compound	space group	theory	result
ScNi8Au3	R3m, rhombohedral	r²SCAN	smallest nickel–nickel separation d_min 2.38 Å; nearest-neighbour bond length d(Ni–Au) 2.77 Å; nearest-neighbour bond length d(Sc–Ni) 2.78 Å
V2GaAl2	C2/c, monoclinic	r²SCAN	smallest vanadium–vanadium separation d_min 2.56 Å; nearest-neighbour bond length d(V–Ga) 2.65 Å; nearest-neighbour bond length d(V–Al) 2.68 Å
Ti12Ga3Al	P4/mmm, tetragonal	r²SCAN	nearest-neighbour bond length d(Ti–Ga) 2.83 Å; smallest titanium–titanium separation d_min 2.83 Å; nearest-neighbour bond length d(Ti–Al) 2.85 Å
Sc6Ni5Ag	Cmmm, orthorhombic	r²SCAN	nearest-neighbour bond length d(Sc–Ni) 2.69 Å; nearest-neighbour bond length d(Sc–Ag) 2.81 Å
NiRuSb6	C2/m	r²SCAN	nearest-neighbour bond length d(Ni–Sb) 2.57 Å; nearest-neighbour bond length d(Ru–Sb) 2.59 Å
C11H11N5O4	P-1, triclinic	r2SCAN+rVV10	nearest-neighbour bond length d(H–N) 1.01 Å; nearest-neighbour bond length d(C–H) 1.08 Å; nearest-neighbour bond length d(C–O) 1.23 Å; nearest-neighbour bond length d(O–N) 1.24 Å; nearest-neighbour bond length d(C–N) 1.31 Å; smallest carbon–carbon separation d_min 1.39 Å
Sc8FeSn2	Immm, orthorhombic	r²SCAN	nearest-neighbour bond length d(Sc–Fe) 2.48 Å; nearest-neighbour bond length d(Sc–Sn) 3.12 Å
γ2-Mn5Al8	R3m	r²SCAN	smallest manganese–manganese separation d_min 2.52 Å; nearest-neighbour bond length d(Mn–Al) 2.54 Å
FeAl2	Cmcm, orthorhombic	r²SCAN	nearest-neighbour bond length d(Fe–Al) 2.52 Å; smallest aluminum–aluminum separation d_min 2.58 Å
SrNi2Ge	Pmmn	r²SCAN	nearest-neighbour bond length d(Ni–Ge) 2.38 Å; nearest-neighbour bond length d(Sr–Ni) 2.98 Å
Eu2ZnSi2O7	P-421m	r²SCAN	nearest-neighbour bond length d(Si–O) 1.60 Å; nearest-neighbour bond length d(Zn–O) 1.94 Å; nearest-neighbour bond length d(Eu–O) 2.54 Å
K2Ni(NO3)4	Cc	r2SCAN+U	nearest-neighbour bond length d(N–O) 1.22 Å; nearest-neighbour bond length d(Ni–O) 2.04 Å; nearest-neighbour bond length d(K–O) 2.74 Å
MoNi2Rh	Pmm2, orthorhombic	r²SCAN	nearest-neighbour bond length d(Mo–Ni) 2.54 Å; nearest-neighbour bond length d(Ni–Rh) 2.59 Å
Mg2TaWO6	R3, rhombohedral	r2SCAN+U	nearest-neighbour bond length d(Ta–O) 1.96 Å; nearest-neighbour bond length d(Mg–O) 2.00 Å; nearest-neighbour bond length d(W–O) 2.12 Å
Sr2ZnF6	Cmce, orthorhombic	r²SCAN	nearest-neighbour bond length d(Zn–F) 1.92 Å; nearest-neighbour bond length d(Sr–F) 2.39 Å
C14H12ClNO2S	P-1, triclinic	r2SCAN+rVV10	nearest-neighbour bond length d(H–O) 1.00 Å; nearest-neighbour bond length d(H–N) 1.02 Å; nearest-neighbour bond length d(C–H) 1.08 Å; nearest-neighbour bond length d(C–O) 1.24 Å; smallest carbon–carbon separation d_min 1.38 Å; nearest-neighbour bond length d(C–Cl) 1.75 Å
NbPdP	Pnma, orthorhombic	r²SCAN	nearest-neighbour bond length d(Pd–P) 2.37 Å; nearest-neighbour bond length d(Nb–P) 2.61 Å
C10H15ClCuN2O2S	P-1, triclinic	r2SCAN+rVV10	nearest-neighbour bond length d(H–O) 0.99 Å; nearest-neighbour bond length d(H–C) 1.08 Å; nearest-neighbour bond length d(C–O) 1.26 Å; nearest-neighbour bond length d(N–C) 1.32 Å; nearest-neighbour bond length d(C–S) 1.80 Å; nearest-neighbour bond length d(N–Cu) 1.93 Å
thulium nitrate	P21/c, monoclinic	r2SCAN+rVV10	nearest-neighbour bond length d(N–O) 1.22 Å; nearest-neighbour bond length d(Tm–O) 2.28 Å
LaYIn2Se4	P2/m, monoclinic	r2SCAN+rVV10	nearest-neighbour bond length d(Y–Se) 2.88 Å; nearest-neighbour bond length d(La–Se) 2.99 Å; nearest-neighbour bond length d(In–Se) 3.23 Å
Zr5Ir2Bi2	Cmce, orthorhombic	r²SCAN	nearest-neighbour bond length d(Zr–Ir) 2.74 Å; nearest-neighbour bond length d(Zr–Bi) 3.08 Å
Ta3Nb3Ir2	R32, rhombohedral	r²SCAN	nearest-neighbour bond length d(Ta–Nb) 2.57 Å; nearest-neighbour bond length d(Ta–Ir) 2.86 Å
PdPt2F9	C2, monoclinic	r²SCAN	nearest-neighbour bond length d(Pt–F) 1.92 Å; nearest-neighbour bond length d(Pd–F) 2.13 Å
CaHfAsP	R3m, rhombohedral	r²SCAN	nearest-neighbour bond length d(Hf–P) 2.66 Å; nearest-neighbour bond length d(Hf–As) 2.73 Å; nearest-neighbour bond length d(Ca–P) 2.89 Å